Computed values

Ge7Si2Sn3 in Cm, -2% equibiaxial strain in (010) | r2SCAN | electronic DOS in a window of about ±0.4 eV centered on the Fermi energy 0.078 states/eV per atom | strain energy 10.02 meV/atom | mean in-plane stress (negative in compression) -3.162 GPa
Hf5ZrMnZn5 in Imm2 | GAM | electronic DOS in a window of about ±0.4 eV centered on the Fermi energy 0.477 states/eV per atom
AsCaLi2P in Cm | rev-vdW-DF2 | electronic DOS in a window of about ±0.4 eV centered on the Fermi energy 0.173 states/eV per atom
GeTe2 in Pa-3 | LDA (remark: doubtful) | electronic DOS in a window of about ±0.4 eV centered on the Fermi energy 0.457 states/eV per atom
AlLuPd in Pnma | r2SCAN+SOC | electronic DOS in a window of about ±0.4 eV centered on the Fermi energy 0.429 states/eV per atom
MoNbS8Ti2 in Pmm2 | PBEsol | electronic DOS in a window of about ±0.4 eV centered on the Fermi energy 0.500 states/eV per atom
Ge3Ni2Si in Aem2, at 6 GPa | v2-sregTM | electronic DOS in a window of about ±0.4 eV centered on the Fermi energy 0.345 states/eV per atom
S8TiV2W in Pmm2 | HSE06+D3(BJ) | electronic DOS in a window of about ±0.4 eV centered on the Fermi energy 0.137 states/eV per atom | spin polarization near the Fermi level 24.78 % | highest spin magnetic moment among all atomic sites 0.914 μ_B
CrN in I4/mmm, -1% equibiaxial strain in (110) | PBEsol | electronic DOS in a window of about ±0.4 eV centered on the Fermi energy 0.794 states/eV per atom | highest spin magnetic moment among all atomic sites 2.018 μ_B | strain energy 4.227 meV/atom | mean in-plane stress (negative in compression) -7.168 GPa [experiment: unstrained CrN (NaCl type): ordered moment 2.4 μB (for Cr, low temperature, neutron diffraction)]
HfIn2Nb3 in P1, -1% equibiaxial strain in (001) | optB88-vdW | electronic DOS in a window of about ±0.4 eV centered on the Fermi energy 0.782 states/eV per atom
Mn8Co10NiPd in I4/mmm, -1.2% biaxial strain in the (001) plane | r2SCAN | electronic DOS in a window of about ±0.4 eV centered on the Fermi energy 0.838 states/eV per atom | spin polarization near the Fermi level 29.37 % | highest spin magnetic moment among all atomic sites 2.985 μ_B
GeNi3S4 in Fmm2 | LDA | electronic DOS in a window of about ±0.4 eV centered on the Fermi energy 0.781 states/eV per atom